DFT results

With r2SCAN, we obtain for Mn4FeGe in No. 65 a lowest energy change on exchanging the positions of two dissimilar atoms of 0.13 eV.

With r2SCAN, we obtain for ZrCuGa in No. 194 an elastic shear modulus of 73 GPa and a modulus of elasticity of 186 GPa.

Calculations on a Fe2CoPt5(041) slab in No. 55 with r2SCAN (remark: on (041), C nearest to Pt, O to Fe) yield a ΔE‡_diss from CO2(g) (r²SCAN) of 0.107 eV.

Calculations on PbYCuS3 in No. 62 with r2SCAN yield an E_f of -1.31 eV per atom.

Calculations on the neutral aluminum vacancy in La2AlTe in No. 63 with r2SCAN+rVV10 yield a total magnetic moment change ΔM upon vacancy formation of 0.13 μ_B.

With r2SCAN+rVV10, we obtain for Y3GaS2 in Cmcm a net spin moment of 0.00 μ_B/atom.

Calculations on a Cs2GeTe3O12(01-12) slab in No. 166 (slab: large) with the study of adsorption in HSE06+D4 (starting from r2SCAN's structures) yield a HSE06-D4 adsorption energy of OH of 0.555 eV.

With r2SCAN+rVV10, we obtain for NaTlS3 in No. 36 a mean atomic volume of 24.2 Å3/atom.